KPd2Sb (space group Pnma) by r2SCAN meta-GGA => atomic volume 23.1 Å³ per atom